HSE06 on r2SCAN geometries run on a-InGaZnO4 (low density, 5.53 g/cc), O atom (bonded to 1 In, 1 Ga and 1 Zn; 3.97 Å from the defect) at an O vacancy (charge 0; the missing O was bonded to 3 In and 1 Ga; nearest metals In at 2.2 Å, Ga at 2.2 Å, In at 2.4 Å, In at 2.8 Å and In at 3.0 Å) (remark: such values missed their lab check; a learned potential made the glass) finished: C_Q (e²qQ/h) of ¹⁷O = 4.69 MHz